First-principles data

amorphous InGaZnO_x (In/Ga/Zn molar ratio 5/1/3), In atom (bonded to 6 O at 2.07 to 2.54 Å), pristine, quenched model 4 by HSE06 on r²SCAN geometries (remark: such values missed their lab check, which had only other elements; a learned potential made the glass; the sign means little, as η is near 1) → ¹¹⁵In C_Q 223 MHz
amorphous InGaZnO4 (cooled at 270 K/ps), In atom (bonded to 5 O; to 6 O without the defect; 2.98 Å from the defect) at interstitial H (charge +1; as a hydroxyl; nearest metals Zn at 2.3 Å, In at 2.6 Å, Ga at 2.6 Å, Zn at 2.7 Å and In at 3.0 Å) by r2SCAN (remark: such values missed their lab check, which had only other elements; a learned potential made the glass; the sign means little, as η is near 1) → ¹¹⁵In C_Q 164 MHz, η (EFG) 0.90
amorphous InGaZnO_x (In/Ga/Zn molar ratio 4/2/3), In atom (bonded to 6 O at 2.09 to 2.33 Å), pristine, quenched model 3 by HSE06 on r²SCAN geometries (remark: such values missed their lab check, which had only other elements; a learned potential made the glass) → ¹¹⁵In C_Q 225 MHz
amorphous InGaZnO_x (In/Ga/Zn molar ratio 10/1/1), In atom (bonded to 4 O at 2.01 to 2.15 Å), pristine, quenched model 3 by r2SCAN (remark: such values missed their lab check, which had only other elements; a learned potential made the glass; the sign means little, as η is near 1) → ¹¹⁵In C_Q 294 MHz, η (EFG) 0.98
amorphous In-Ga-Zn oxide (In:Ga:Zn = 2:1:1), In atom (bonded to 5 O at 2.08 to 2.29 Å), defect-free, quenched sample 5 by r²SCAN with semicore states (remark: such values missed their lab check, which had only other elements; a learned potential made the glass) → ¹¹⁵In C_Q 122 MHz
In-Ga-O in the amorphous phase (In:Ga at. ratio 1:1), In atom (bonded to 6 O; 3.86 Å from the defect) at interstitial H (charge -1; as H on metal; nearest metals Ga at 1.6 Å, Ga at 2.5 Å, Ga at 2.5 Å, In at 2.9 Å and Ga at 3.2 Å) by HSE06 on r²SCAN geometries (remark: such values missed their lab check, which had only other elements; a learned potential made the glass; usually not the lowest form at this charge) → ¹¹⁵In C_Q -188 MHz
amorphous In2O3, In atom (bonded to 5 O; 3.52 Å from the defect) at an O vacancy (charge +2; the missing O was bonded to 4 In; nearest metals In at 2.1 Å, In at 2.2 Å, In at 2.3 Å, In at 2.7 Å and In at 3.5 Å) by r2SCAN (remark: such values missed their lab check, which had only other elements; a learned potential made the glass; the structure isn't a minimum in HSE06; includes a lasting rearrangement of the glass) → ¹¹⁵In C_Q 199 MHz, η (EFG) 0.61
amorphous InGaZnO_x (In/Ga/Zn molar ratio 2/1/2), In atom (bonded to 6 O at 2.08 to 2.31 Å), pristine, quenched model 3 by r²SCAN with semicore states (remark: such values missed their lab check, which had only other elements; a learned potential made the glass) → ¹¹⁵In C_Q 134 MHz
amorphous InGaZnO_x (In/Ga/Zn molar ratio 1/3/6), In atom (bonded to 4 O; to 5 O without the defect; 3.66 Å from the defect) at interstitial H (charge -1; as H on metal; nearest metals Ga at 1.6 Å, Zn at 1.9 Å, Ga at 2.5 Å, Zn at 3.2 Å and Zn at 3.5 Å) by LAK on r²SCAN geometries (remark: such values missed their lab check, which had only other elements; a learned potential made the glass; usually not the lowest form at this charge) → ¹¹⁵In C_Q 241 MHz
amorphous In-Ga-Zn oxide (In:Ga:Zn = 4:1:1), In atom (bonded to 5 O and 1 H; to 5 O without the defect; 2.11 Å from the defect) at an O vacancy holding two H (charge +2; as one H on metal and a hydroxyl; the missing O was bonded to 3 In and 1 Zn; nearest metals Zn at 1.9 Å, In at 2.1 Å, In at 2.2 Å, In at 2.4 Å and In at 3.6 Å) by r2SCAN (remark: such values missed their lab check, which had only other elements; a learned potential made the glass) → ¹¹⁵In C_Q 216 MHz, η (EFG) 0.76
amorphous In-Ga-Zn oxide (In:Ga:Zn = 2:1:3), In atom (bonded to 6 O; 2.73 Å from the defect) at interstitial H (charge -1; as a hydroxyl; nearest metals Zn at 2.4 Å, Zn at 2.5 Å, In at 2.6 Å, In at 2.6 Å and In at 2.7 Å) by HSE06 on r²SCAN geometries (remark: such values missed their lab check, which had only other elements; a learned potential made the glass; metals trap two of the electrons, and in HSE06 such forms are almost never as stable as charge +1; includes a lasting rearrangement of the glass) → ¹¹⁵In C_Q 199 MHz
amorphous InGaZnO_x (In/Ga/Zn molar ratio 1/3/2), In atom (bonded to 5 O; 3.21 Å from the defect) at interstitial H (charge -1; as H on metal; nearest metals In at 1.8 Å, Ga at 2.7 Å, Ga at 2.7 Å, Zn at 2.8 Å and Zn at 2.9 Å) by HSE06 on r²SCAN geometries (remark: such values missed their lab check, which had only other elements; a learned potential made the glass; usually not the lowest form at this charge) → ¹¹⁵In C_Q 286 MHz
amorphous InGaZnO_x (In/Ga/Zn molar ratio 5/1/6), In atom (bonded to 6 O; 2.62 Å from the defect) at interstitial H (charge -1; as H on metal; nearest metals Zn at 1.7 Å, In at 2.0 Å, In at 2.6 Å, Zn at 3.0 Å and Ga at 3.1 Å) by HSE06 on r²SCAN geometries (remark: such values missed their lab check, which had only other elements; a learned potential made the glass; usually not the lowest form at this charge) → ¹¹⁵In C_Q 193 MHz
amorphous InGaZnO_x (In/Ga/Zn molar ratio 3/1/2), In atom (bonded to 5 O at 2.06 to 2.22 Å), pristine, quenched model 3 by r2SCAN (remark: such values missed their lab check, which had only other elements; a learned potential made the glass) → ¹¹⁵In C_Q 199 MHz, η (EFG) 0.59
In-Zn-O in the amorphous phase (In:Zn at. ratio 2:1), In atom (bonded to 5 O; 2.99 Å from the defect) at an O vacancy holding one H (charge +1; as H on metal; the missing O was bonded to 4 In; nearest metals In at 2.1 Å, In at 2.2 Å, In at 2.6 Å, In at 3.0 Å and In at 3.5 Å) by r2SCAN (remark: such values missed their lab check, which had only other elements; a learned potential made the glass) → ¹¹⁵In C_Q -266 MHz, η (EFG) 0.83
amorphous In-Ga-Zn oxide (In:Ga:Zn = 3:2:1), In atom (bonded to 5 O; 3.75 Å from the defect) at an O vacancy (charge 0; the missing O was bonded to 3 In and 1 Ga; nearest metals In at 1.4 Å, Ga at 2.1 Å, In at 2.3 Å, In at 2.6 Å and Zn at 3.3 Å) by HSE06 on r²SCAN geometries (remark: such values missed their lab check, which had only other elements; a learned potential made the glass; it may ionize in a larger cell) → ¹¹⁵In C_Q -285 MHz
amorphous In-Ga-Zn oxide (In:Ga:Zn = 1:1:2), In atom (bonded to 5 O; to 6 O without the defect; 2.45 Å from the defect) at an O vacancy (charge 0; the missing O was bonded to 1 In, 1 Ga and 2 Zn; nearest metals Zn at 1.8 Å, Ga at 2.1 Å, In at 2.5 Å, Zn at 2.6 Å and Zn at 2.9 Å) by r2SCAN (remark: such values missed their lab check, which had only other elements; a learned potential made the glass) → ¹¹⁵In C_Q 238 MHz, η (EFG) 0.84
amorphous InGaZnO_x (In/Ga/Zn molar ratio 3/1/1), In atom (bonded to 5 O; to 6 O without the defect; 2.64 Å from the defect) at an O vacancy (charge 0; the missing O was bonded to 3 In and 1 Ga; nearest metals In at 2.1 Å, In at 2.1 Å, Ga at 2.2 Å, In at 2.4 Å and In at 2.6 Å) by LAK on r²SCAN geometries (remark: such values missed their lab check, which had only other elements; a learned potential made the glass; it may ionize in a larger cell) → ¹¹⁵In C_Q -142 MHz
In-Ga-O in the amorphous phase (In:Ga at. ratio 3:1), In atom (bonded to 6 O; 2.63 Å from the defect) at interstitial H (charge +1; as a hydroxyl; nearest metals Ga at 2.4 Å, In at 2.5 Å, Ga at 2.5 Å, In at 2.5 Å and In at 2.6 Å) by r2SCAN (remark: such values missed their lab check, which had only other elements; a learned potential made the glass; the structure isn't a minimum in HSE06) → ¹¹⁵In C_Q 270 MHz, η (EFG) 0.18
amorphous In-Ga oxide (In:Ga = 2:1), In atom (bonded to 5 O at 2.06 to 2.27 Å), defect-free, quenched sample 1 by HSE06 on r²SCAN geometries (remark: such values missed their lab check, which had only other elements; a learned potential made the glass) → ¹¹⁵In C_Q -285 MHz
amorphous InGaZnO_x (In/Ga/Zn molar ratio 2/2/1), In atom (with a share of the trapped electrons; neighbours O at 2.14, 2.17 and 2.20 Å; nearest metal Ga at 2.71 Å; 5.78 Å from the defect) at interstitial H (charge -1; as a hydroxyl; nearest metals Zn at 2.5 Å, In at 2.7 Å, Zn at 2.7 Å, In at 3.0 Å and Ga at 3.1 Å) by LAK on r²SCAN geometries (remark: such values missed their lab check, which had only other elements; a learned potential made the glass; metals trap two of the electrons, and in HSE06 such forms are almost never as stable as charge +1) → ¹¹⁵In C_Q -342 MHz, η (EFG) 0.28